DFT results

According to DFT-r2SCAN, an O atom (bonded to 1 In, 1 Ga and 1 Zn; 2.74 Å from the defect) at interstitial H (charge -1; as a hydroxyl; nearest metals Ga at 2.4 Å, In at 2.6 Å, Ga at 2.7 Å, Zn at 2.8 Å and In at 3.3 Å) in glassy InGaZnO₄ (remark: such values missed their lab check; a learned potential made the glass; it may ionize in a larger cell; metals trap two of the electrons, and in HSE06 such forms are almost never as stable as charge +1) has a ¹⁷O C_Q of 6.07 MHz and an asymmetry parameter of the nuclear quadrupole interaction of 0.53.